transition-state theory on rev-vdW-DF2//r2SCAN+rVV10 (no better than guessing on published processes) predicts that the initial uptake of HfCl4 after the inhibitor acetic acid (100 Pa; a layer with a one-molecule gap in each cell wherever it stays) on bare Cu(111) vs. AlN(0001) with θ(NH2) = 0.75 and θ(NH3) = 0.25 per top Al atom (partial pressure of the precursor: 10 Pa) (remark: this method missed its lab check on sticking probabilities; first steps on ideal surfaces, not a film's selectivity; this approach missed its lab check on selectivity; uptake on Cu(111) is rough) has a base-10 logarithm of the uptake rate on Cu(111) relative to AlN at 150 °C of 0.8 and a base-10 logarithm of the uptake rate on Cu(111) relative to AlN at 250 °C of 1.6.
r2SCAN+rVV10 predicts that rock salt AlN with Zn on 12.5% of the cation sites and Si on 12.5% of the cation sites (stress-free, one quasi-random Al36Zn6Si6N48 cell) (remark: not checked against measurements) has a unit-cell parameter a of 4.051 Å.
rev-vdW-DF2 predicts that the band of the As-H stretch of AsH2 bonded to Si (one mode per cell) at the reacting site after the step AsH3(g) → AsH2* + H* (at two bonded surface atoms (bare Si and bare Si)) on otherwise hydrogen-covered silicon (110) face (in-plane cell area of 1.3 nm²) (remark: the product may have lower forms) has a mean length of the bonds involved in the stretch of 1.530 Å.
scalar-relativistic PBE0 predicts that a two-atom system of uncharged Sr and Nb in free space (lowest state found, E(AB) − E(A) − E(B)) (remark: not checked against measurements) has an interaction energy ΔE_int at 2.2 Å of 0.768 eV, an interaction energy ΔE_int at 2.4 Å of -0.194 eV and an interaction energy ΔE_int at 2.6 Å of -0.679 eV.
r2SCAN+rVV10 + transition-state theory with a kT/h prefactor predicts that an N dangling bond (backed by three Ga) near the interface of SiO2 on the polar faces of GaN (0.9 Å into the GaN from interface 2, the N face, (000-1), of GaN against SiO2, total charge 0, reaction: N• + H2 → N-H + H) (remark: one path at one site in one model; a higher saddle may be missing; not checked against measurements) has a log10 of the ZPE-corrected forward rate constant in s⁻¹ at 125 °C of -2.0, a log10 of the ZPE-corrected forward rate constant in s⁻¹ at 400 °C of 4.3, a log10 of the ZPE-corrected reverse rate constant in s⁻¹ at 125 °C of -6.6 and a log10 of the ZPE-corrected reverse rate constant in s⁻¹ at 400 °C of 1.6.
HSE06 on r2SCAN geometries gives an O atom (bonded to 3 In; 2.78 Å from the defect) at an O vacancy (charge +2; the missing O was bonded to 4 In; nearest metals In at 2.1 Å, In at 2.3 Å, In at 2.7 Å, In at 2.9 Å and In at 3.2 Å) in non-crystalline In–Ga–Zn oxide with [In]:[Ga]:[Zn] = 10:1:1 (remark: such values missed their lab check; a learned potential made the glass) a ¹⁷O quadrupolar coupling constant C_Q of 5.91 MHz.
r2SCAN+rVV10 predicts that a free-standing (011) film of 8 cation layers cut from monoclinic (P21/c) ZrO2 (with 1 HF taken up on each face per 38 Å² cell) (remark: not checked against measurements) has a surface stress component parallel to the 5.13 Å lattice vector (positive = tensile) of -1.78 N/m, a surface stress perpendicular to the 5.13 Å cell edge (tensile positive) of 1.58 N/m and a shear surface stress abs(f12) (axis 1 along the 5.13 Å lattice vector) of 0.11 N/m.
HSE06 on r2SCAN geometries predicts that an O vacancy (charge +1; the missing O was bonded to 2 Ga and 1 Zn; nearest metals Ga at 1.7 Å, Ga at 1.8 Å, Zn at 2.0 Å, Ga at 2.7 Å and Zn at 3.4 Å) in non-crystalline In–Ga–Zn oxide with [In]:[Ga]:[Zn] = 1:3:2 (remark: not checked against measurements; a learned potential made the glass; this form is never the stable one in HSE06) has a standard deviation of the complete electron paramagnetic resonance line shape from hyperfine coupling to indium, gallium and hydrogen nuclei of 67.2 mT, a standard deviation of the full EPR spectrum due to In, Ga and H hyperfine splittings excluding the largest-contributing nucleus of 8.0 mT and a participation ratio P of the spin distribution (~170-atom cell, whole cell = 1) of 0.041.
r2SCAN + Boltzmann transport gives Pmmn Cu3Al(100) under a thin melt-quenched Al2O3 layer (layer of 49 atoms per nm², mean of 2 samples, 92 Å² surface cell, with the a axis shorter than b) (remark: this method missed its lab check on pure metals; a learned potential made the layer) a complement of the specularity parameter, 1 - p (0 for specular scattering) of 0.700, an excess resistivity × film thickness per surface, thick-film limit, mean over current directions of 11.72 μΩ cm nm, a (ρ − ρ_bulk)·d per surface of a thick film, current parallel to [001] of 10.77 μΩ cm nm and a (ρ − ρ_bulk)·d per surface of a thick film, current parallel to [010] of 12.66 μΩ cm nm.
CCSD(T)//ωB97X-D3(BJ) predicts that gaseous TeO2Br2 (name: dibromodioxotellurium) (remark: not checked against measurements) has a vertical ionization energy of 11.44 eV, an adiabatic ionisation energy of 10.81 eV, a vertical electron affinity of 2.31 eV, an adiabatic EA of 3.61 eV and a first VDE of the corresponding monoanion of 4.33 eV.
transition-state theory on r2SCAN+rVV10 predicts that tricarbonyl(trimethylenemethane)ruthenium adsorbed on a full inhibitor layer of ethanol (bound by EtOH → C2H5O* + ½ H2; 6.7 per nm²) on clean tungsten (110) surface (1.48 nm² supercell, gas pressure 10 Pa) (remark: not checked against measurements; with estimated vibrations) has a base-10 logarithm of the equilibrium fractional coverage of the intact adsorbate at 250 °C, without reactions of -10.5.
r2SCAN+rVV10 predicts that the reaction Si-C + NH3 → Si-NH2 + H-C of one molecule with one Si-C bond in a-SiOCN (11 at.% H, Si40O40N18C10H14 supercell) (arithmetic mean across 3 typical bonds) (remark: barely checked against measurements; the glass is a bond-switching model; probably about 0.2 eV too low, to judge by coupled cluster on molecules; at some sites it includes the molecule's move from another atom, where it may react more easily) has an Ea (from the molecule's lowest state next to the bond) of 2.61 eV.
RPBE on rescaled r2SCAN geometries predicts that a suspended (111)-oriented film, 1.1 nm in thickness, of cubic Rh in Fm-3m, no. 225 (5 atomic layers thick, top surface covered by an ordered nitrogen overlayer at 8 atoms nm⁻²) (remark: functionals differ widely on its moments) has a maximum magnetic moment per atomic site of 0.00 Bohr magnetons.
detailed balance with unit sticking on r2SCAN+rVV10//rev-vdW-DF2 predicts that cyclic CH(SiCl3)CHCHCHCH adsorbed on Si-terminated Mo3Si(110) (remark: the same calculation in rev-vdW-DF2 missed its lab check on binding energies) has a log10 k_des (s⁻¹) at 200 °C of 10.1, a log10 k_des (s⁻¹) at 300 °C of 11.5 and a log10 k_des (s⁻¹) at 400 °C of 12.5.
CCSD(T)//ωB97X-D3(BJ) predicts that the gas-phase dissociation GaH3(NCMe) → GaH2(NCMe) + H (NCMe: acetonitrile) (remark: not checked against measurements) has a bond dissociation energy D_0 of 3.53 eV.
PBE0-D3(BJ)//ωB97X-D3(BJ) predicts that cleavage of the RhI–O bond in gas-phase RhOI (remark: not checked against measurements) has a bond dissociation energy D_0 of 3.64 eV.
RPBE//PBE0-D3(BJ) predicts that the gas-phase reaction Ta((CH3)3CN)(N(CH3)2)3 → Ta((CH3)3CN)(N(CH3)2)2 + N(CH3)2 (remark: not checked against measurements) has a ΔH_rxn at 298 K of 310.0 kJ mol⁻¹.
optB86b-vdW gives a parallel bilayer of GaSe-type AlTe on InSe in AbbA BccB stacking (registry given bottom first, anions in caps, strained to a shared lattice constant a) (remark: not checked against measurements) a VBM relative to the vacuum level above of -5.377 eV and an E_CBM w.r.t. the vacuum above the top surface of -4.356 eV.
RPBE//rev-vdW-DF2 gives the reaction Ti(CH3CH(CH3)O)2(NH)* → Ti(CH3CH(CH3)OH)(CH3CH(CH3)O)N* on N/Ti-terminated TiN(100) an activation energy (Ea) relative to the adsorbed reactant state of 1.92 eV.
PBEsol + Boltzmann transport with a constant mean free path predicts that orthorhombic tantalum boride Ta3B4 in Immm, no. 71 (relaxed using the r2SCAN functional, a the shortest axis and c the longest) (remark: not checked against measurements) has a transverse ordinary magnetoresistance Δρ/ρ0 (three-axis mean, B × mean free path = 100 T·nm) of 1.7 %, a transverse ordinary magnetoresistance Δρ/ρ0 (three-axis mean, B × mean free path = 1000 T·nm) of 40 %, a longitudinal Lorentz-force magnetoresistance Δρ/ρ0 (three-axis mean, B × mean free path = 100 T nm) of 0.95 % and a longitudinal Lorentz-force magnetoresistance Δρ/ρ0 (three-axis mean, B × mean free path = 1000 T nm) of 18 %.
ωB97M-V//PBE0-D3(BJ) gives the gas-phase reaction IrF5 + SiH4 → IrHF4 + SiH3F (remark: not checked against measurements; the reactants first form a complex; oxidative addition wasn't searched) an enthalpy of activation at 298 K (one step, relative to separated reactants) of -103.1 kJ mol⁻¹, a single-step Gibbs energy of the transition state relative to separated reactants at 298 K and 1 bar of -55 kJ mol⁻¹, a single-step Gibbs energy of the transition state relative to separated reactants at 500 K and 1 bar of -23 kJ mol⁻¹ and a single-step Gibbs energy of the transition state relative to separated reactants at 700 K and 1 bar of 9 kJ mol⁻¹.
LAK on r2SCAN geometries gives an In atom (bonded to 5 O; to 6 O without the defect; 3.96 Å from the defect) at interstitial H (charge -1; as a hydroxyl; nearest metals Zn at 2.5 Å, Zn at 2.6 Å, In at 2.6 Å, In at 2.6 Å and In at 2.8 Å) in amorphous oxide of In and Zn in the atomic ratio 2:1 (remark: such values missed their lab check, which had only other elements; a learned potential made the glass; it may ionize in a larger cell; metals trap two of the electrons, and in HSE06 such forms are almost never as stable as charge +1; includes a lasting rearrangement of the glass) a nuclear quadrupole interaction constant C_Q(¹¹⁵In) of 67 MHz.
ωB97M-V//ωB97X-D3(BJ) gives the gas-phase ion-pair formation e⁻ + InH2(OH) → InH2⁺ + OH⁻ + e⁻ (remark: not checked against measurements) a thermodynamic energy threshold E_thr at 0 K of 8.88 eV.
rev-vdW-DF2//r2SCAN+rVV10 gives the reaction OH* + Si(OH)(OtBu)3 → C12H27O4Si* + H2O (Si(OH)(OtBu)3 = tris(tert-butoxy)(hydroxy)silane) on methylated amorphous SiO2 with 2.8 × 10¹⁴ Si-CH3/cm² and 1.4 × 10¹⁴ OH/cm² (SiOCH model) (A = 1.45 nm² per cell) (remark: not checked against measurements; one patch of a glass that a learned potential made; the slab may have a lower form) a ΔE_rxn (separated reactants → adsorbed products) of -0.76 eV, a ΔE, separated reactants → separated products of -0.49 eV, an E(separated products) − E(separated reactants), with the surface annealed of -0.62 eV and a product desorption energy of 0.27 eV.